{"formula": "SiO2 on the basal planes of 4H-SiC", "case": "Si vacancy (charge -3; spin moment 1 μB; 3.8 Å into the 4H-SiC from the interface at the C face (000-1) of 4H-SiC; nearest its centre are C at 2.0 Å, C at 2.1 Å and C at 2.1 Å) in a stack", "xc": "PBEsol on HSE06 geometries", "remark": "atoms' shifts narrowly missed their lab check; one small model of the interface", "initial-state C 1s binding-energy shift caused by the defect (one atom 2.0 Å from the defect's centre) [eV]": -2.61, "initial-state C 1s binding-energy shift caused by the defect (one atom 2.1 Å from the defect's centre, the 3rd highest in value of 3 sorts there) [eV]": -2.64, "initial-state C 1s binding-energy shift caused by the defect (one atom 2.1 Å from the defect's centre, the 2nd highest in value of 3 sorts there) [eV]": -2.54, "initial-state C 1s binding-energy shift caused by the defect (one atom 2.1 Å from the defect's centre, the highest in value of 3 sorts there) [eV]": -1.38, "initial-state Si 2p binding-energy shift caused by the defect (mean over 2 atoms 3.0 Å from the defect's centre, the 3rd highest in value of 3 sorts there) [eV]": -1.58, "initial-state Si 2p binding-energy shift caused by the defect (mean over 4 atoms 3.0 Å from the defect's centre, the 2nd highest in value of 3 sorts there) [eV]": -1.51}